First-principles data

crystal, symmetry, system, measured, functional, remark, result
alpha-As2Te3, C2/m, "-2.4% (100) biaxial strain, out-of-plane dimension fixed", unstrained As2Te3 (C2/m): band gap 1.0 eV (298 K), LDA, -, theoretical smallest direct gap 0.419 eV
Na5InF8, R-3m, initial symmetry C2/m, -, HSE06, -, theoretical smallest direct gap 6.710 eV; median energy of the optical transitions 16.00 eV; energy relative to the R-3m structure 0.04 meV/atom
RhSb2, P21/c, -2.4% uniaxial strain parallel to [100], -, CAM-B3LYP, doubtful, theoretical smallest direct gap 2.498 eV
In4Al2P3Sb2As, R3, "-2.25% (10-10) biaxial strain, out-of-plane dimension fixed", -, HSE06, -, "theoretical smallest direct gap 0.577 eV; energy relative to the unstrained cell 13.43 meV/atom; mean in-plane stress, positive in tension -3.661 GPa"